{"compound": "entrance-channel complex of the gas-phase TaBr5 + CH3OH → Ta(CH3O)Br4 + HBr protolysis", "system": "singlet", "method": "PBE0-D3(BJ)//ωB97X-D3(BJ)", "remark": "not checked against measurements", "ΔH(298 K) relative to separated reactants [kJ mol⁻¹]": -78.2}
{"compound": "trigonal diniobium nitride", "space_group": "P-31m, No. 162", "system": "Cu diffusing by the vacancy mechanism, on Nb's site, paired with a vacancy of Nb", "method": "PBEsol on r2SCAN geometries", "remark": "not checked against measurements; activation energies built on it missed their lab check", "barrier to migration parallel to the (001) plane [eV]": 2.90, "upper bound on the migration barrier for three-dimensional diffusion [eV]": 3.09, "maximum saddle-point energy of the dopant-moving jumps, with the lowest dopant–vacancy pair as zero [eV]": 2.90}
{"compound": "a-SiO2 (4.1 OH/nm²)", "system": "reaction Mo(CO)6 → Mo(CO)5* + CO at a full inhibitor layer of methanesulfonic acid (bound by MeSO3H + OH* → CH3SO3* + H2O; 3.4 per nm²), less one molecule per cell,, 1.45 nm² cell, gas at 10 Pa", "method": "transition-state theory on rev-vdW-DF2//r2SCAN+rVV10", "remark": "not checked against measurements; one patch of a glass that a learned potential made; the slab has a lower form; with estimated vibrations", "Arrhenius activation energy for reaction from the adsorbed state (250 °C) [eV]": 1.50, "log k (base 10, k in s⁻¹) for the surface reaction from the adsorbed state at 250 °C": -1.4, "log10 k_r (reverse reaction, k_r in s⁻¹) at 250 °C": 12.2, "Arrhenius desorption energy E_des of the gaseous product, T = 250 °C [eV]": 0.12, "decadic logarithm of the rate constant for release of the gaseous product from the surface in s⁻¹ at 250 °C": 12.3, "log10 of the reaction probability at 250 °C": -11.6}
{"compound": "tetragonal Ta3Si", "space_group": "P42/n, No. 86", "method": "r2SCAN+rVV10//rev-vdW-DF2", "harmonic formation enthalpy at 298 K [eV per atom]": -0.487}
{"compound": "gallium nitride", "system": "P interstitial (P_i)", "method": "r2SCAN meta-GGA", "remark": "the guest may have taken a host atom's site", "nearest-neighbor P-N distance (charge state +5) [angstrom]": 1.67}
{"compound": "amorphous In-Ga-Zn oxide (In:Ga:Zn = 1:3:2)", "system": "O atom (bonded to 3 Ga; to 2 Ga and 1 Zn without the defect; 2.39 Å from the defect) at an O vacancy holding two H (charge 0; as two H on metals; the missing O was bonded to 1 Ga and 3 Zn; nearest metals Ga at 1.8 Å, Zn at 2.0 Å, Zn at 2.2 Å, Zn at 2.2 Å and Ga at 3.0 Å)", "method": "r2SCAN meta-GGA", "remark": "not checked against measurements; a learned potential made the glass; with the core hole its sign may differ", "initial-state ΔBE(O 1s) vs. the O mean in the defect-free film [eV]": -0.43, "initial-state ΔBE(O 1s) vs. the same atom without the defect [eV]": -0.01}
{"compound": "free-standing rutile (P42/mnm) SnO2(100) slab with 6 cation layers", "system": "2×1 cell, with 2 HCl taken up on each face per 30 Å² cell", "method": "LDA on r2SCAN+rVV10 geometries", "remark": "not checked against measurements", "E_surf (mean of both faces, relative to the crystal and free HCl at 0 K) [J m-2]": -0.66, "energy relative to bulk rutile (P42/mnm) and isolated HCl at 0 K [meV per cation]": -210.0, "integral adsorption energy per HCl, starting from the uncovered film (negative for exothermic uptake) [eV]": -2.088}
{"compound": "the reaction Al(acac)(CH3)* → Al(CH3)* + acac* on Al/Ni-terminated NiAl(110)", "system": "acac: acetylacetonate", "method": "harmonic transition-state theory on RPBE//rev-vdW-DF2", "remark": "DFT didn't follow the whole path", "log₁₀ of the forward rate constant k_f (s⁻¹) at 200 °C": 1.0, "log₁₀ of the forward rate constant k_f (s⁻¹) at 300 °C": 3.0, "log₁₀ of the forward rate constant k_f (s⁻¹) at 400 °C": 4.4, "log10(k_rev/s⁻¹) at 300 °C, per site at unit coverages": 8.3}
{"compound": "hexagonal tantalum disilicide", "space_group": "P6222, No. 180", "system": "Ta randomly substituted for Si, 12.2 per 100 lattice sites, or 18% of the Si sites", "method": "LDA on PBEsol geometries", "electronic density of states at the Fermi energy, N(E_F) [states/(eV atom)]": 0.42}
{"compound": "P21/c-phase ZrO2 with 6.25% of cation sites Y, 6.25% of cation sites Gd and 3.12% of O sites vacant to compensate charge", "system": "stress-free, one quasi-random Zr28Y2Gd2O62 cell", "method": "r2SCAN meta-GGA", "average clamped static dielectric constant": 19.9, "ε_min^S (static, smallest principal value)": 17.2, "second-largest principal static permittivity at constant strain": 20.5, "largest principal static ε_r at constant strain": 22.1}
{"compound": "an isolated pair of neutral Ne and Tl atoms", "system": "lowest electronic state found, relative to the separate atoms", "method": "scalar-relativistic CCSD(T)", "remark": "not checked against measurements", "V(r = 0.6 Å) [eV]": 701.1, "V(r = 0.7 Å) [eV]": 413.9, "V(r = 0.8 Å) [eV]": 255.6}
{"compound": "Ru(0001) with one hcp-bound O atom per four top-layer Ru atoms (2×2 periodicity)", "system": "surface Ru atom (bonded to H, O and 9 Ru; 1.1 Å below the adsorbate-free surface's top heavy atom; one of 2 alike) beside reacted B2H6 (split into B2H5 (on Ru) and H (on Ru)), coverage 0.99 per nm²", "method": "r2SCAN+rVV10", "remark": "other products may be lower", "Ru–H bond length [angstrom]": 1.89, "Ru–O bond length [angstrom]": 2.00, "shortest Ru–Ru bond length [angstrom]": 2.55, "Ru-Ru bond length (max) [angstrom]": 2.84}
{"compound": "hydrogen-occupied oxygen vacancy (one H) in amorphous InGaZnO4", "system": "charge +1, with H bonded to Zn at 1.65 Å, Zn at 1.67 Å, and 2.68 Å from the nearest O", "method": "r2SCAN meta-GGA", "remark": "a learned potential made the glass; this method's wavenumbers just missed their lab check", "largest harmonic wavenumber of the hydrogen vibrations [cm-1]": 1692, "net Bader charge of H [e]": -0.43}
{"compound": "Y,Sc-codoped t-ZrO2 (P42/nmc) with 3.12% Y and 3.12% Sc on the cation sublattice and 1.56% of O sites vacant for charge compensation", "system": "stress-free, one quasi-random Zr30YScO63 cell", "method": "r2SCAN meta-GGA", "remark": "not checked against measurements", "mean high-frequency relative permittivity": 5.02}
{"compound": "an O vacancy in amorphous In-Ga-Zn oxide (In:Ga:Zn = 1:1:4)", "system": "156-atom sample no. 4", "method": "DD-PBE0", "remark": "a learned potential made the glass; not checked against measurements; corrected for the glass's own relaxation", "(+2/0) charge transition level below the conduction band minimum, between the most stable site of each charge state [eV]": 0.35}
{"compound": "polar orthorhombic (Pca21) Hf0.75Zr0.25O2 with uncompensated vacancies on 4.69% of the O sites", "system": "stress-free, one quasi-random Hf24Zr8O61 cell, single domain, axis 1 the long one and 3 along the polarization as counted from fluorite", "method": "r2SCAN meta-GGA", "remark": "not checked against measurements", "piezoelectric strain coefficient d33 [pm/V]": -2.9, "piezoelectric strain coefficient d31 [pm/V]": -2.6, "piezoelectric strain coefficient d32 [pm/V]": -1.8, "piezoelectric strain coefficient d15 [pm/V]": -2.6, "piezoelectric strain coefficient d24 [pm/V]": 7.0, "substrate-clamped piezoelectric response d33,f along c [pm/V]": -4.24}
{"compound": "pristine molybdenum (110) substrate", "system": "surface Mo atom (bonded to H and 10 Mo, and to C of the adsorbate; level with the adsorbate-free surface's top heavy atom; one of 3 alike) beside intact adsorbed Mo(C6H6)2, coverage 0.89 per nm²", "method": "r2SCAN+rVV10", "remark": "partly dissociated, with a bond stretched by over 18%; at best metastable, as a reacted form is lower", "Mo–H bond length [angstrom]": 2.14, "shortest Mo–Mo bond length [angstrom]": 2.62, "Mo-Mo bond length (max) [angstrom]": 3.28, "surface–adsorbate Mo–C bond length [angstrom]": 2.14}
{"compound": "O diffusion from a deeper to a shallower site at Co/Si-terminated CoSi(100)", "system": "1.3 O atoms/nm², from its most stable site up to 2.15 Å deep to that on the surface", "method": "rev-vdW-DF2", "remark": "not checked against measurements", "zero-point-exclusive overall barrier height [eV]": 0.35, "ΔE_ZPE (transition state minus initial state) [eV]": -0.02, "attempt frequency ν_0 (T = 300 °C) [s⁻¹]": 7.6e+12}
{"compound": "bare TiN(100)", "system": "reaction Mo(C6H6)2 → C12H11Mo* + H* (by C-H scission, on the surface's metal atoms) at a full inhibitor layer of bis(dimethylamino)dimethylsilane (bound by SiMe2(NMe2)2 → SiC4H12N* + C2H6N*; 1.1 per nm²), less one molecule per cell,, 1.78 nm² cell, gas at 10 Pa", "method": "transition-state theory on r2SCAN+rVV10", "remark": "not checked against measurements; its electronic state is in doubt; with estimated vibrations", "Arrhenius activation energy for reaction from the adsorbed state (250 °C) [eV]": 1.47, "lg(A/s⁻¹) for the forward reaction of the adsorbed reactant, T = 250 °C": 12.7, "log k (base 10, k in s⁻¹) for the surface reaction from the adsorbed state at 250 °C": -1.4, "log10 k_r (reverse reaction, k_r in s⁻¹) at 250 °C": 2.8}
{"compound": "electron-impact fragmentation of SnHBr2 gas into the cation SnHBr⁺ and the atomic anion Br⁻", "method": "r2SCAN-D4//ωB97X-D3(BJ)", "remark": "not checked against measurements", "thermodynamic threshold (T = 0 K) [eV]": 7.63}
{"compound": "conversion of Al(N(CH3)2)Cl(ad) to AlCl(ad) + N(CH3)2(ad) on the mixed Al/Co termination of CoAl(110)", "method": "optB88-vdW//rev-vdW-DF2", "remark": "the same calculation in rev-vdW-DF2 missed its lab check", "forward activation barrier from the adsorbed reactant [eV]": 0.63}
{"compound": "gas-phase ligand exchange Rh(CH2CHCHCH2)Cp + AlH3 → RhH(CH2CHCHCH2) + AlH2Cp", "method": "ωB97X-D3(BJ)", "S(TS) − ΣS(isolated starting reactants) at 298 K and 1 bar for step 1 of 2 on the singlet path [J/(mol K)]": -154.3, "zero-point correction to the barrier measured from the separated reactants for step 1 of 2 on the singlet pathway [kJ mol⁻¹]": 5.9}
{"compound": "polar dissociation of an isolated Ru(CO)4(NH3) molecule to Ru(CO)3(NH3)⁻ and CO⁺ by electron impact", "method": "B2GP-PLYP-D3(BJ)//ωB97X-D3(BJ)", "remark": "not checked against measurements", "thermodynamic threshold (T = 0 K) [eV]": 14.43}
{"compound": "m-hafnium oxide", "system": "N at the O position (N_O), on the O site with 3 Hf neighbours at a mean 2.08 Å, net spin 1 μB at charge +2 and 0 μB at charge +1, in a metastable form at charge +2", "method": "r2SCAN + one-dimensional multiphonon theory with HSE06 coupling", "remark": "one charge is never the lowest (negative U); the host also self-traps holes; from an extrapolated curve; such values missed their lab check badly, and real capture can be far faster", "direct multiphonon hole capture cross-section at 300 K, charge state +1 [cm²]": 6.9e-18}
{"compound": "cubic magnesium oxide", "space_group": "Fm-3m, No. 225", "system": "1/2[1-10](110) slip, under 3% compressive strain along the plane's normal, counting the work against that constant stress", "method": "PBEsol on r2SCAN geometries", "remark": "not checked against measurements", "γ_us (normal relaxation only) [mJ/m²]": 1437}
{"compound": "hydroxylated m-ZrO2(-111) with 4.5 bridging OH/nm²", "system": "methoxo(methyl)bis(methylcyclopentadienyl)hafnium adsorbed, 1.33 nm² cell", "method": "r2SCAN+rVV10", "remark": "includes a rearrangement of the surface", "shortest O–Zr distance between the molecule and the surface (O in the molecule, Zr in the surface) [angstrom]": 2.23, "shortest Hf–O distance between the molecule and the surface (Hf in the molecule, O in the surface) [angstrom]": 2.26, "maximum relative elongation of the molecule's Hf–O bonds on adsorption [%]": 15, "net Bader charge of the adsorbed molecule [e]": 0.02}
{"compound": "amorphous organosilica (SiCOH) with a quarter of its siloxane linkages replaced by Si-CH2-Si (represented by Si32C16O48H32)", "system": "reaction Si-O + HBr → Si-Br + H-O of one molecule with one Si-O bond, at one 1.62 Å bond picked as typical, with the attacked Si bonded to 4 O, and the leaving O to 2 Si at an angle of 136° to the bond", "method": "PBE0-D3(BJ) on r2SCAN+rVV10 geometries", "remark": "the same calculation in r2SCAN+rVV10 missed its lab check on reaction energies; the glass is a bond-switching model; the attacked bond doesn't fully break", "reaction energy relative to the gas-phase molecule and the pristine glass (negative = exothermic) [eV]": 1.13}
{"compound": "AlH(CH3)2I* → AlH(CH3)2* + I* on the Al-terminated Al3Ti(110) surface", "method": "rev-vdW-DF2", "remark": "this method missed its lab check; a bond is so stretched that an adsorbate may be little more than its pieces; the path may not begin at the reactant's pose", "forward activation barrier from the adsorbed reactant [eV]": 0.15}
{"compound": "gas-phase reaction GaH2(OiPr) → GaH3 + Me2CO", "method": "r2SCAN-D4//PBE0-D3(BJ)", "remark": "not checked against measurements; the saddle lies below the separated products", "enthalpy of activation at 298 K (one step) [kJ mol⁻¹]": 93.6}
{"compound": "Al-site Sc at the [001] symmetric tilt Σ5 (210) boundary in the L1₂ intermetallic Al3Sc", "system": "one antisite atom per 1.12 nm²", "method": "DFT (PBEsol)", "remark": "not checked against measurements", "E_seg at the most stable segregation site, relative to a substitutional site in bulk Al3Sc (negative if bound) [eV]": -0.55}
{"compound": "β-Si3N4(0001) with 6.0 OH and 6.0 NH per nm², carrying the product of Mo(CO)6 → Mo(CO)5* + CO", "system": "reaction Mo(CO)5* + H2 → Mo(CO)5(H2) (which leaves the surface), 1.50 nm² cell", "method": "HSE06-D3(BJ)//r2SCAN+rVV10", "remark": "not checked against measurements; the saddle may be that of another motion; the slab has a lower form", "activation barrier relative to the adsorbed state [eV]": 0.65, "energy of the transition state with respect to the separated reactants [eV]": 0.55}
{"compound": "(2×1)-reconstructed Ge(100) surface with each dimer capped by one OH and one H and all OH on the same side of the row", "system": "band of the rock of CH3 bonded to N (the higher in wavenumber of 2 such; 3 modes per cell) at the reacting site after the step O-H* + Hf(NEtMe)4 → O-Hf(NEtMe)3* + HNEtMe, 1.3 nm² cell", "method": "r2SCAN+rVV10", "remark": "the product may have lower forms", "contribution of the assigned motion to the band [%]": 34}